{"compound": "tantalum diantimonide (TaSb2)", "space_group": "I4/mcm, #140", "method": "r²SCAN", "absorption of a small sphere in water (400 to 700 nm) [μm²/μm³]": 9.8, "absorption of a small sphere in water (700 to 1350 nm) [μm²/μm³]": 5.6}
{"compound": "Y3Ag4Zn2", "space_group": "Amm2", "method": "r²SCAN", "nearest neighbours (Ag–Zn) [Å]": 2.69, "nearest neighbours (Ag–Ag) [Å]": 2.84, "nearest neighbours (Y–Ag) [Å]": 2.97}